Computed values

* bare NiAl(110), Hf atom (bonded to 3 N and 5 C) of intact adsorbed HfCp(NMe2)3, coverage 1.08 per nm²: r2SCAN on r2SCAN+rVV10 geometries (remark: the hole is probably overscreened in this small cell; a charge-transfer final state, so the main line may lie higher) Bader atomic charge q(Hf) in the core-hole final state, hole charge counted 2.10 e, core-hole-induced increase in the adsorbate's Bader electron count (overestimates CT) 0.73
* hydroxylated monoclinic HfO$_{2}$($\bar{1}$11) surface (2.3 terminal OH/nm², 2.3 bridging OH/nm²), surface Hf atom (bonded to 6 O, and to O of the adsorbate; 1.6 Å below the adsorbate-free surface's top heavy atom; one of 2 alike) beside intact adsorbed RuO4, adsorbed at a surface density of 0.76 × 10¹⁴ per cm²: r2SCAN on r2SCAN+rVV10 geometries Bader atomic charge q(Hf) in the electronic ground state 2.66 e, Bader atomic charge q(Hf) in the core-hole final state, hole charge counted 2.82 e, initial-state Hf 4f7/2 CLS range over like atoms (max − min) 0.11 eV
* HfZrO$_{4}$ (Pc, #7), vacancy–yttrium complex (VO–YZr), polar orthorhombic phase, Hf and Zr in alternate (001) planes, charge +1, on the O site with 2 Zr at 2.04 to 2.16 Å and 1 Hf at 2.13 Å, atom: Hf with 6 O at 2.02 to 2.16 Å, 2.4 Å from the defect: r²SCAN ground-state q$_{Bader}$(Hf) 2.60 e, change in Hf Bader charge relative to the perfect crystal -0.06 e
* HfO$_{2}$ (amorphous) contacted on both sides by Ti$_{3}$AlC(001), Hf atom (bonded to 8 O at 2.03 to 2.73 Å; 5.3 Å into the amorphous HfO2 from the electrode's outer plane) in a stack: r²SCAN (remark: one small model of the interface; the stack's own moments are left out) net atomic charge of Hf from Bader analysis of the ground state 2.69 e
* α-quartz SiO$_{2}$, hafnium–fluorine complex (HfSi–FO), charge -1, atom: Hf with 3 O at 1.95 to 2.00 Å and 1 F at 1.97 Å, part of the defect: r²SCAN ground-state q$_{Bader}$(Hf) 2.48 e
* bare TiN(100), Hf atom (in C9H17HfN2; bonded to 2 N and 5 C, and to N of the surface) of the adsorbed product of the step HfCp(NMe2)3 → Hf(C5H5)(NMe2)2* + NMe2*, coverage 0.86 per nm²: r2SCAN on r2SCAN+rVV10 geometries (remark: the program warned about the relaxation's electronic state; the product may have lower forms) Bader atomic charge q(Hf) in the electronic ground state 2.06 e, Bader atomic charge q(Hf) in the core-hole final state, hole charge counted 1.74 e, core-hole-induced increase in the adsorbate's Bader electron count (overestimates CT) 1.17
* O(2×2)/Ru(0001) surface with hcp-site O at 1/4 ML coverage, Hf atom (in Cl3Hf; bonded to 3 Cl, and to O and Ru of the surface) of the adsorbed product of the step HfCl4 → HfCl3* + Cl*, adsorbed at a surface density of 0.99 × 10¹⁴ per cm²: r2SCAN on r2SCAN+rVV10 geometries (remark: the product may have lower forms) Bader atomic charge q(Hf) in the electronic ground state 2.21 e, Bader atomic charge q(Hf) in the core-hole final state, hole charge counted 2.02 e, core-hole-induced increase in the adsorbate's Bader electron count (overestimates CT) 1.04
* single Hf atom on freestanding single-vacancy (SV) graphene, one C atom removed, adatom at its binding site: r2SCAN+rVV10 q$_{Bader}$(Hf) 1.73 e, atomic moment of hafnium by Hirshfeld analysis 0.00 μ_B, M$_{tot}$ 0 μ_B, nearest-neighbor Hf–C distance 2.02 angstrom
* monoclinic HfO2(010) between Mo(110) electrodes, Hf atom (bonded to 5 O at 1.98 to 2.40 Å; 2.5 Å into the monoclinic HfO2(010) from the electrode's outer plane) in a stack: r²SCAN (remark: one small model of the interface) net atomic charge of Hf from Bader analysis of the ground state 2.41 e, electron gain on the core-hole atom in bands within about 1 eV of the Fermi level 0.44
* m-phase HfO$_{2}$(010) film between TiN(001) contacts with 7.5 added oxygen atoms per square nanometer, Hf atom (bonded to 7 O at 2.01 to 2.81 Å; 3.1 Å into the monoclinic HfO2(010) from the electrode's outer plane) in a stack: r²SCAN (remark: one small model of the interface) net atomic charge of Hf from Bader analysis of the ground state 2.71 e, electron gain on the core-hole atom in bands within about 1 eV of the Fermi level 0.11
* one Hf atom on free-standing monolayer h-BN with a four-atom hole (one B and its three neighbours), where it lands: r2SCAN+rVV10 q$_{Bader}$(Hf) 1.51 e, atomic moment of hafnium by Hirshfeld analysis 0.00 μ_B, M$_{tot}$ 0 μ_B, nearest-neighbor Hf–B distance 2.38 angstrom, nearest-neighbor Hf–N distance 2.60 angstrom
* bare (110)-oriented tungsten surface, Hf atom (in Br4Hf; bonded to 4 Br, and to 4 W of the surface) of reacted HfBr4 (split into Br2Hf (on W) and 2 × Br (on W)), adsorbed at a surface density of 0.88 × 10¹⁴ per cm²: r2SCAN on r2SCAN+rVV10 geometries (remark: other products may be lower) Bader atomic charge q(Hf) in the electronic ground state 1.45 e, Bader atomic charge q(Hf) in the core-hole final state, hole charge counted 0.94 e, core-hole-induced increase in the adsorbate's Bader electron count (overestimates CT) 1.39
* adsorbate-free Si(100) with buckled Si-Si dimers in a p(2×2) arrangement, Hf atom (in Cl3Hf; bonded to 3 Cl, and to 2 Si of the surface) of the adsorbed product of the step HfCl4 → HfCl3* + Cl*, adsorbed at a surface density of 0.85 × 10¹⁴ per cm²: r2SCAN on r2SCAN+rVV10 geometries (remark: the product may have lower forms) Bader atomic charge q(Hf) in the electronic ground state 2.11 e
* HfO$_{2}$ (amorphous) contacted on both sides by TaN(001), Hf atom (bonded to 7 O at 2.01 to 2.71 Å and 1 N at 2.63 Å; 2.8 Å into the amorphous HfO2 from the electrode's outer plane) in a stack: r²SCAN (remark: one small model of the interface) net atomic charge of Hf from Bader analysis of the ground state 2.67 e, electron gain on the core-hole atom in bands within about 1 eV of the Fermi level 0.59
* bare (110)-oriented molybdenum surface, Hf atom (in C11H13Hf; bonded to H and 11 C, and to 3 Mo of the surface) of reacted HfCp2Me2 (split into C11H13Hf (on Mo) and CH3 (on Mo)), adsorbed at a surface density of 0.89 × 10¹⁴ per cm²: r2SCAN on r2SCAN+rVV10 geometries (remark: other products may be lower) Bader atomic charge q(Hf) in the electronic ground state 1.92 e, Bader atomic charge q(Hf) in the core-hole final state, hole charge counted 1.58 e, core-hole-induced increase in the adsorbate's Bader electron count (overestimates CT) 1.00
* bare (0001)-oriented slab of hexagonal La$_{2}$O$_{3}$, Hf atom (in C6H18HfN3; bonded to 3 N, and to 2 O of the surface) of the adsorbed product of the step Hf(NMe2)4 → Hf(NMe2)3* + NMe2*, adsorbed at a surface density of 0.83 × 10¹⁴ per cm²: r2SCAN on r2SCAN+rVV10 geometries (remark: the product may have lower forms; a little less sure, as it converged slowly) Bader atomic charge q(Hf) in the core-hole final state, hole charge counted 2.47 e, core-hole-induced increase in the adsorbate's Bader electron count (overestimates CT) 0.35
* β-Si$_{3}$N$_{4}$(0001) (6.0 NH$_{2}$/nm², 6.0 NH/nm²), Hf atom (in Cl3Hf; bonded to 3 Cl, and to 4 N of the surface) of the adsorbed product of the step N-H* + HfCl4 → N-HfCl3* + HCl, adsorbed at a surface density of 0.67 × 10¹⁴ per cm²: r2SCAN on r2SCAN+rVV10 geometries (remark: the product may have lower forms; less sure, as electrons probably drifted into a level that the hole pulls down) Bader atomic charge q(Hf) in the core-hole final state, hole charge counted 2.44 e, core-hole-induced increase in the adsorbate's Bader electron count (overestimates CT) 0.57
* bare wurtzite ZnO(10-10), Hf atom (in Cl3Hf; bonded to 3 Cl, and to 2 O of the surface) of the adsorbed product of the step HfCl4 → HfCl3* + Cl*, coverage 0.75 per nm²: r2SCAN on r2SCAN+rVV10 geometries (remark: the product may have lower forms; less sure, as electrons probably drifted into a level that the hole pulls down) Bader atomic charge q(Hf) in the core-hole final state, hole charge counted 2.47 e, core-hole-induced increase in the adsorbate's Bader electron count (overestimates CT) 0.52